PtSe$_{2}$ (P2$_{1}$/c, monoclinic) by r2SCAN+D4 -> calculated band gap of the free-standing monolayer 1.84 eV
MnHfF$_{8}$ (C2/c, monoclinic) by r2SCAN+rVV10 -> enthalpy of formation -3.32 eV per atom
Li$_{2}$CaCd$_{4}$P$_{4}$ (R$\bar{3}$m, rhombohedral) by DFT-r2SCAN -> magnetization M 0.00 μ_B/atom
CuNCl (Pbam, orthorhombic) by r2SCAN+rVV10 -> atomic volume 21.6 Å3/atom
LaSBr (P2$_{1}$/c, monoclinic) by r2SCAN+rVV10 -> enthalpy of formation -2.44 eV per atom
KPbIO$_{6}$ (P312, trigonal) by DFT-HSE06 -> calculated bandgap 3.14 eV
NiAs-type CoSb by DFT-r2SCAN -> ρ$_{calc}$ 8.97 g cm⁻³, ΔE vs. competing phases 68 meV per atom, electronic density of states at the Fermi level N(E$_{F}$) 0.49 per eV per atom; vs measured: density = 8.8 g/cm³ (hexagonal, 298 K)
BiFeO$_{3}$ (Cm, monoclinic) by DFT-r2SCAN -> magnetization M 0.00 μ_B/atom; vs measured: BiFeO3 (perovskite): saturation moment per atom = 0.01 μB (in a saturating field, 5 K, weak ferromagnetism of canted antiferromagnet, epitaxial film, SQUID magnetometry)
KLaNbMoO$_{6}$ (P2$_{1}$, monoclinic) by DFT-r2SCAN -> maximum atomic magnetic moment μ$_{max}$ 1.26 Bohr magnetons, saturation magnetisation μ_0M_s 0.01 T, Fermi-level spin polarization magnitude 60 %
LiInO$_{2}$ (Fd$\bar{3}$m, cubic) by DFT-r2SCAN -> atomic volume 11.0 Å3/atom
La$_{2}$MgMnO$_{6}$ (I4/m, tetragonal) by DFT-PBE -> magnetization M 0.00 μ_B/atom
Nb$_{2}$VOs$_{3}$ (P6$_{3}$/mmc, hexagonal) by DFT-r2SCAN -> magnetization M 0.00 μ_B/atom